Calculated properties

Task: estimate the HSEsol result for Ga3AlP3Sb in P3m1.
Answer: calculated gap between filled and empty levels 0.046 eV

Task: estimate the WC result for LaYAgZn in P4mm.
Answer: density of states within about 0.2 eV of the Fermi level 0.989 states/eV per atom and mean Fermi velocity 2.699 10⁵ m/s

Q: What does DFT-PBEsol give for Pb substituting for In in Ca5In in P4/mmm (1 in 4)?
A: The density of states within about 0.4 eV of the Fermi level is 0.972 states/eV per atom.

Q: What does BEEF-vdW give for a Ge-for-Ga substitution (site 3 of 3) in Ca2Cu3ZnGa4 in P-4m2 (1 of 16 replaced)?
A: The density of states within about 0.4 eV of the Fermi level is 0.404 states/eV per atom.

Task: estimate the HSE12 result for the (11-20) InAl2BAs4 surface in R3m (slab thickness = 7.9 Å).
Answer: calculated band gap 1.66 eV

Q: What does DFT-r2SCAN give for the (001) NbRh surface in P2_1/m (slab thickness = 9.7 Å)?
A: The surface energy is 2.26 J/m2.

Q: What does DFT-HSE06 give for the (11-20) Mn2AuN surface in R-3m (slab thickness = 5.7 Å) (remark: doubtful)?
A: The work function is 4.15 eV.

Task: estimate the DFT-HSE06 result for the (100) AlTiTaO6 surface in P4_2nm (slab thickness = 6.9 Å).
Answer: calculated smallest direct gap 4.257 eV

Q: What does PET-OMat-S+D3(BJ) (machine-learned potential) give for Bi2Sb4Se9 in P-1?
A: The volume is 27.1 Å³/atom.

Q: What does DFT-r2SCAN give for Hf2RuRh in P4/mmm?
A: The volume is 16.9 Å³/atom.

Q: What does DFT-PBEsol give for a Bi-for-Ge substitution in D03 Fe3Ge (1 of 8 replaced)?
A: The lattice constant a is 5.683 Å, the mean distance from the doped site to its 8 nearest neighbours is 2.559 Å and the change in volume per atom is 2.723 %.

Q: What does WC give for Hf substituting for Y (6-fold site) in Y5In3 in C2/c (1 in 20) (remark: doubtful: the average over energy may be far from the value at the Fermi level itself, and can even change the other way)?
A: The density of states within about 0.4 eV of the Fermi level is 1.030 states/eV per atom.

Q: What does DFT-r2SCAN give for Sr substituting for Ba (site 2 of 2) in Ba3FeSn2O9 in P-3m1 (1 in 9)?
A: The density of states within about 0.4 eV of the Fermi level is 0.100 states/eV per atom, the spin polarisation near the Fermi level is 92.37 %, the net spin moment of the cell is 12 μB and the largest spin moment on one atom is 3.450 μB.

Task: estimate the DFT-PBEsol result for CuIn2PSe2 in I-4m2.
Answer: elastic constant C44 34.23 GPa, Poisson's ratio (Hill average) 0.326, longitudinal speed of sound in a polycrystal 4.240 km/s, transverse speed of sound in a polycrystal 2.153 km/s and elastic Debye temperature 247.2 K

Task: estimate the DFT-PBEsol result for an Al-for-Mg substitution (site 2 of 3) in Ba2Mg4GaSn3 in C222 (1 of 12 replaced).
Answer: density of states within about 0.4 eV of the Fermi level 0.311 states/eV per atom

Q: What does SG4 give for the (110) Zr5Rh4Cu surface in P4/mmm (slab thickness = 9.3 Å) (remark: doubtful: it includes the strain energy of another functional's geometry)?
A: The surface energy is 1.72 J/m2.

Q: What does MACE-MPA-0 (machine-learned potential) give for a Te-for-As substitution in In2Al2P3As in Fmm2 (1 of 4 replaced)?
A: The substitution energy is 0.15 eV.

Q: What does DFT-r2SCAN give for Ca2RuIr3Si4 in P-4m2?
A: The density of states within about 0.4 eV of the Fermi level is 0.431 states/eV per atom.

Q: What does DFT-HSE06 give for La5NS4 in I4/mmm?
A: The density of states within about 0.2 eV of the Fermi level is 0.357 states/eV per atom.

Q: What does DFT-r2SCAN give for an I-for-Te substitution (next to 1 Cd, 1 Hg and 2 Mg) in Mg2CdHgTe4 in Amm2 (1 of 16 replaced)?
A: The lattice constant a is 4.676 Å, the lattice constant b is 9.264 Å, the lattice constant c is 12.99 Å, the mean distance from the doped site to its 4 nearest neighbours is 3.149 Å and the change in volume per atom is 1.788 %.

Task: estimate the r2SCAN+SOC result for a neutral Sc vacancy (next to 3 Al, 7 Ga and 3 Pt) in Sc2Pt2Ga3Al in Cm (32-atom cell).
Answer: density of states within about 0.4 eV of the Fermi level 0.436 states/eV per atom

Task: estimate the PET-OMat-S (machine-learned potential) result for the (10-10) CsKNaP surface in P-3m1 (slab thickness = 4.5 Å).
Answer: surface energy 0.21 J/m2

Q: What does HSE12s give for a Pd-for-Ag substitution (next to 4 Ag, 5 Co and 3 Cu) in Co2Ag2Cu3 in Cm (1 of 10 replaced)?
A: The density of states within about 0.4 eV of the Fermi level is 0.225 states/eV per atom.

Q: What does DFT-r2SCAN give for a P-for-Ti substitution in tetragonal PbTiO3 (1 of 8 replaced) (remark: doubtful)?
A: The net spin moment of the cell is 1 μB.

Q: What does DFT-PBEsol give for an As-for-N substitution (site 5 of 5) in Ga7AlN5P3 in P3m1 (1 of 15 replaced)?
A: The substitution energy is 1.54 eV.

Task: estimate the r2SCAN+SOC result for a neutral Sc antisite on the Ba site (site 1 of 2) in Ba3Sc2TaO9 in P-3m1 (periodic cell with 30 atoms).
Answer: density of states within about 0.4 eV of the Fermi level 0.428 states/eV per atom

Q: What does r2SCAN+SOC give for the (110) YAlSi surface in I4_1md (slab thickness = 5.7 Å)?
A: The work function is 3.85 eV.

Q: What does DFT-r2SCAN give for the (10-10) PdNiGe surface in P-62m (slab thickness = 21.5 Å)?
A: The surface energy is 1.61 J/m2.

Q: What does DFT-r2SCAN give for RuPdAl2 in Cmmm?
A: The density of states within about 0.4 eV of the Fermi level is 0.217 states/eV per atom.

Q: What does optPBE-vdW give for a neutral C antisite on the N site in Zr4CuC2N in R-3m (periodic cell with 32 atoms)?
A: The density of states within about 0.4 eV of the Fermi level is 0.488 states/eV per atom.

Q: What does DFT (LDA) give for a F-for-O substitution (site 1 of 3) in Sr2GeO4 in Ama2 (1 of 24 replaced)?
A: The net spin moment of the cell is 1 μB and the largest spin moment on one atom is 0.367 μB.

Task: estimate the DFT-HSE06 result for a (100) film of Mg2TaN3 (about 10 Å thick ({11-20} on the underlying hexagonal axes), with Cd for the outermost Mg).
Answer: calculated band gap 2.67 eV